Computed values

1. AuInO2 in R-3m, neutral Au interstitial, 28-atom cell, from the pure elements: r²SCAN energy of formation 2.82 eV
2. ordered Ge0.3125Si0.6875 in Pm, neutral missing Ge atom (V_Ge) (site 4 of 5), 32-atom supercell, Si-rich conditions: GGA-PBEsol energy of formation 3.18 eV
3. Si6C5Ge in Pmm2, neutral missing C atom (V_C) (site 1 of 3), 48-atom cell, chemical potentials of the pure elements: r²SCAN energy of formation 3.45 eV
4. Hf3S2Se2Te2, neutral missing S atom (V_S) in a sheet, 27-atom cell, chemical potentials of the pure elements: GGA-PBEsol energy of formation 3.57 eV
5. ordered Hf0.75Zr0.25O2 in Amm2, neutral missing Hf atom (V_Hf) (site 2 of 2), 24-atom cell, chemical potentials of the pure elements: GGA-PBE (remark: doubtful) energy of formation 16.05 eV
6. Ta2W2CN3 in Cmm2, neutral missing N atom (V_N) (next to 4 Ta and 2 W), 32-atom cell, chemical potentials of the pure elements: r²SCAN energy of formation 3.80 eV
7. Zr3TiPt4Si4 in Pm, neutral Si-on-Pt antisite (site 1 of 4), 24-atom cell, from the pure elements: r²SCAN energy of formation 2.42 eV
8. PbSiC2 in P3m1, neutral Pb-on-Si antisite (Pb_Si) (site 1 of 2), 32-atom cell, chemical potentials of the pure elements: MACE-MPA-0 (machine-learned potential) energy of formation 2.94 eV
9. GeSb2Se2Te2 in R3m, neutral missing Te atom (V_Te) (3-fold site), 28-atom cell, chemical potentials of the pure elements: LDA (remark: doubtful: it includes the strain energy of another functional's geometry) energy of formation 1.87 eV
10. W2Nb2AsP3 in Fmm2, neutral W-on-Nb antisite (W_Nb), 24-atom cell, chemical potentials of the pure elements: GGA-PBEsol energy of formation 1.38 eV
11. ordered SnS1.75Te0.25 in R3m, neutral S-on-Sn antisite (S_Sn) (next to 5 S and 1 Te), 24-atom cell, chemical potentials of the pure elements: LDA (remark: doubtful: it includes the strain energy of another functional's geometry) energy of formation 2.18 eV
12. PtNiSi in I-4m2, neutral Si-on-Ni antisite (Si_Ni), 24-atom cell, chemical potentials of the pure elements: GGA-PBE energy of formation 1.93 eV
13. ilmenite-type ZnGeO3 in R-3, neutral F interstitial, 40-atom cell, from the pure elements: GGA-PBEsol energy of formation 2.29 eV
14. A15 V3Al, neutral missing Al atom (Va_Al), 32-atom supercell, V-rich conditions: GGA-PBE energy of formation 3.10 eV
15. GeSi2 in Cm, neutral Si vacancy (site 8 of 8), 36-atom cell, Ge-rich: GGA-PBEsol (remark: doubtful) energy of formation 2.73 eV
16. ordered Ge0.25Si0.75 in Pm, neutral missing Si atom (V_Si) (site 3 of 9), 24-atom supercell, Si-rich conditions: r²SCAN energy of formation 3.07 eV
17. RuNiSi2 in Pmn21, neutral Ru-on-Ni antisite, 32-atom cell, from the pure elements: MS2 (remark: doubtful: it includes the strain energy of another functional's geometry) energy of formation 0.28 eV
18. rhombohedral Sb in R-3m, neutral C interstitial, 32-atom cell, from the pure elements: GGA-PBE energy of formation 3.51 eV
19. titanium nitride (TiN) in Immm, neutral O interstitial (O_i), biaxially strained by +1% in the (110) plane, supercell of 32 atoms, nitrogen-rich: SevenNet-0 (machine-learned potential) energy of formation 1.17 eV
20. Ge5Si3 in P1, neutral Ge vacancy (site 4 of 5), 32-atom cell, Si-rich: GGA-PBE (remark: doubtful: it includes the strain energy of another functional's geometry) energy of formation 2.67 eV
21. Mo4SSe3Te4 in P3m1, neutral Te-on-Se antisite (Te_Se) (site 2 of 3), 48-atom cell, chemical potentials of the pure elements: r2SCAN+rVV10 energy of formation 0.60 eV
22. GeSi2N4 in Cc, neutral N-on-Ge antisite (N_Ge), 28-atom cell, chemical potentials of the pure elements: GGA-PBE energy of formation 6.86 eV
23. zinc-blende InP in F-43m, neutral P vacancy, 32-atom cell, P-rich: PET-OMat-S (machine-learned potential) energy of formation 2.17 eV
24. NbTi3Si4 in Pmmm, neutral missing Ti atom (V_Ti) (site 3 of 3), 32-atom cell, chemical potentials of the pure elements: PET-OMAD-S (machine-learned potential) energy of formation 1.79 eV